Computed values

Compound  Symmetry  Functional  Result
ZnCd3Te4  P1, triclinic  GGA-PBEsol  mean interatomic distance between cadmium and its 4 nearest neighbouring atoms 2.816 Å
Mg4Cd3Hg3S2Se8  Pm, monoclinic  r²SCAN  mean interatomic distance between cadmium and its 4 nearest neighbouring atoms 2.631 Å; mean interatomic distance between mercury and its 4 nearest neighbouring atoms 2.655 Å